Computed values

## amorphous multicomponent oxide with In, Ga and Zn cations in a mole ratio of 1:3:2, O atom (bonded to 2 Ga and 2 Zn; 3.73 Å from the defect) at an O vacancy holding one H (charge -1; as H on metal; the missing O was bonded to 3 Ga; nearest metals Ga at 1.6 Å, Ga at 1.8 Å, Ga at 2.1 Å, Ga at 3.4 Å and Ga at 3.6 Å)
HSE06 on r2SCAN geometries results
remark: such values missed their lab check; a learned potential made the glass; metals trap two of the electrons, and in HSE06 such forms are almost never as stable as charge +1
quadrupole coupling C_Q of ¹⁷O: -4.07 MHz

## low-density amorphous structure of InGaZnO4 at 5.24 grams per cubic centimetre, Ga atom (bonded to 4 O; 2.77 Å from the defect) at an O vacancy holding one H (charge +1; as H on metal; the missing O was bonded to 2 Ga and 1 Zn; nearest metals Ga at 1.7 Å, Zn at 1.8 Å, Ga at 2.8 Å, Zn at 3.4 Å and Ga at 3.7 Å)
LAK on r2SCAN geometries results
remark: such values missed their lab check; a learned potential made the glass; the structure isn't a minimum in HSE06; includes a lasting rearrangement of the glass
quadrupole coupling C_Q of ⁷¹Ga: 12.0 MHz

## c-boron nitride, Sb_B center, charge +1, 1 unpaired electron, no free-carrier scattering, 1e20 defects/cm³
HSE06 (partly with r2SCAN force constants) + T-matrix and Boltzmann transport results
remark: the same calculation in r2SCAN missed its lab check on dopants that give free carriers; the defect's scattering is probably a little low; leaves out scattering by the defect's spin or reorientation; from a small supercell, whose images affect the defect strongly
mean phonon-defect scattering rate (3 THz): 3.9 ns⁻¹
mean phonon-defect scattering rate (4 THz): 28 ns⁻¹
mean phonon-defect scattering rate (6 THz): 820 ns⁻¹
mean phonon-defect scattering rate (8 THz): 110 ns⁻¹
mean phonon-defect scattering rate (12 THz): 98 ns⁻¹
mean phonon-defect scattering rate (16 THz): 140 ns⁻¹

## Si-O bond scission in Si(OSiH3)2(CH3)-OSiH3 (low-k OSG cluster model) by aqueous HF in the presence of HCl, 3 further explicit waters, etchant at 1 mol/L, its parts already together, associative path
ωB97M-V/C-PCM//B3LYP-D4 results
remark: this method missed its lab check
Gibbs energy of the reactant complex relative to the separated reactants (25 °C): 30.5 kJ/mol
Gibbs energy of the first transition state relative to the separated reactants (Si-F forms and 3 H transfers, 25 °C): 84.2 kJ/mol
Gibbs energy of the first intermediate relative to the separated reactants (adduct, 25 °C): 55.8 kJ/mol
Gibbs energy of the second intermediate relative to the separated reactants (adduct, 25 °C): 56.8 kJ/mol
Gibbs energy of the product complex relative to the separated reactants (25 °C): 20.3 kJ/mol

## CNH2* dissociation into NH2* and C* on Mo(321)
r2SCAN+rVV10//rev-vdW-DF2 results
remark: not checked against measurements
reaction energy (each species adsorbed separately): -1.22 eV

## reaction CH2C* + O* → CHC* + OH* on the Rh(111) surface
rev-vdW-DF2 results
remark: this method missed its lab check
activation barrier from the separately adsorbed reactants: 1.54 eV

## 4H-carborundum, vacant C lattice site, 4H polytype, quasi-cubic (k) C site, charge +2
r²SCAN results
remark: a lower structure may have been missed; this charge state may not be the stable one
distance from the vacant site to Si (the 3 nearest Si): 2.00 Å
distance from the vacant site to Si (the 4th nearest Si): 2.08 Å

## gaseous Mo(C6H6)(CO)2⁻, doublet, anion of: (benzene)dicarbonylmolybdenum
ωB97X-D3(BJ) results
Hirshfeld charge on the Mo atom: 0.19 e
Hirshfeld charge on the benzene ligand: -0.53 e
Hirshfeld charge on each carbonyl ligand: -0.33 e
Hirshfeld spin population on the Mo atom: 0.51
Hirshfeld spin population on the benzene ligand: 0.13
Hirshfeld spin population on each carbonyl ligand: 0.18

## HfCl4 adsorbed on the clean Pd(111) surface, coverage 0.95 per nm², intact
vdW-DF2 results
shortest bond from adsorbate Hf to surface Pd: 2.95 Å

## methylated amorphous SiO2 (a model of SiOCH), with 2.8 Si-CH3 and 1.4 OH per nm², carrying the product of O-H* + Ru(EtCp)(dmpd) → O-Ru(EtCp)* + Hdmpd, reaction Ru(EtCp)* + H2 → RuH(EtCp)* + H* (with that H on an atom that held the fragment), 1.45 nm² cell
optB88-vdW//r2SCAN+rVV10 results
remark: not checked against measurements; one patch of a glass that a learned potential made; the precursor's own reaction is doubtful; the slab may have a lower form
activation barrier (from the adsorbed state): 0.99 eV
transition-state energy (relative to the separated reactants): 0.61 eV
reaction energy (from the separated reactants to the adsorbed products): 0.54 eV

## gaseous GeCl2⁻, doublet, anion of: germanium dichloride
ωB97X-D3(BJ) results
Ge-Cl distance (center to ligand): 2.314 Å
Cl-Ge-Cl angle: 98 degrees

## combined attack of HF and H3O⁺ on a Ti(OH)3-OTi(OH)3 cluster representing TiO2 with Ti–O bond rupture in aqueous medium, 3 further explicit waters, etchant at 1 mol/L, its parts already together, a path on which the metal first binds the new group
LC-ωPBE-D3(BJ)/SMD//B3LYP-D4 results
remark: this method missed its lab check; includes the metal's uptake of water; the metal may hold too few waters; forms with a further bridge, which can be much lower, were left out
Gibbs energy of the reactant complex relative to the separated reactants (25 °C): -20.3 kJ/mol
Gibbs energy of the first transition state relative to the separated reactants (Ti-F forms and H transfer, 25 °C): -15.7 kJ/mol
Gibbs energy of the first intermediate relative to the separated reactants (with the bond whole and a new group other than water on the metal, 25 °C): -60.0 kJ/mol
Gibbs energy of the second transition state relative to the separated reactants (H transfer, 25 °C): -30.0 kJ/mol
Gibbs energy of the second intermediate relative to the separated reactants (with the bond whole and a new group other than water on the metal, 25 °C): -34.4 kJ/mol
Gibbs energy of the third transition state relative to the separated reactants (Ti-O breaks, 25 °C): -12.5 kJ/mol